According to DD-r²SCAN, a vacancy–phosphorus defect pair (V_{Si}–P_{Si}) in 4H-CSi (on the hexagonal site of Si and the quasi-cubic site of Si, net spin 1 μB at charge -2 and 0 μB at charge -3) (remark: such values missed their lab check) has a photoluminescence linewidth at 0 K for recombination of a valence-band hole with the defect in charge state -3 of 0.40 eV. According to r2SCAN, interstitial iron (Fe_{i}) in monoclinic HfO2 (net spin 4 μB at charge +2 and 3 μB at charge +1) (remark: the spin is unsure; a lower electronic state was found; such values missed their lab check) has an emission FWHM at 0 K for electron capture in charge state +2 of 0.48 eV. At the HSE06 level, interstitial silver (Ag_{i}) in α-Al2O3 (R-3c) (net spin 2 μB at charge +3 and 1 μB at charge +2) (remark: the same atoms are lower as another defect; such values missed their lab check) shows an emission FWHM at 0 K for electron capture in charge state +3 of 0.74 eV. At the HSE06 level, Rh on Hf's site in HfZrO4 (Pc) (net spin 0 μB at charge -3 and 1 μB at charge -4, in a metastable form at charge -3) (remark: it has rearranged away from the named sites; one charge is never the lowest (negative U); the host also self-traps holes; such values missed their lab check) shows a photoluminescence linewidth at 0 K for recombination of a valence-band hole with the defect in charge state -4 of 0.49 eV.